HSE06 with spin–orbit coupling predicts that the ZnSeTe (50% Te)/ZnMgSe (93.75% Zn) heterojunction on a (001) GaAs substrate has a conduction-band offset (Zn<sub>0.9375</sub>Mg<sub>0.0625</sub>Se minus ZnSe<sub>0.5</sub>Te<sub>0.5</sub>) of -0.344 eV, a valence-band offset (ZnSe<sub>0.5</sub>Te<sub>0.5</sub> minus Zn<sub>0.9375</sub>Mg<sub>0.0625</sub>Se) of 0.799 eV, a theoretical bandgap of ZnSe<sub>0.5</sub>Te<sub>0.5</sub> of 1.92 eV and a theoretical bandgap of Zn<sub>0.9375</sub>Mg<sub>0.0625</sub>Se of 2.37 eV. r²SCAN+rVV10 gives F-43m CuI(110) on P41212 TeO2(101) a separation work of 0.206 J/m2, a minimum atom–atom distance between film and substrate of 1.94 angstrom and an interfacial dipole energy of 0.646 eV.